Calculated properties

Compound	Space group	System	Theory	Remark	Fermi contact hyperfine constant of ⁷⁵As [MHz]	⁷⁵As anisotropic hyperfine constant b (A∥ = a + 2b) [MHz]
zinc-blende GaAs	F-43m	interstitial Ti, charge +2, spin 1, about C3v symmetry, nucleus: As with 4 Ga at 2.48 to 2.52 Å and 1 Ti at 2.87 Å, 2.87 Å from the atom with the most spin, mean of 3 alike	DD-PBE0 on HSE06 geometries	the isotropic part lacks core polarization	2.50	11.6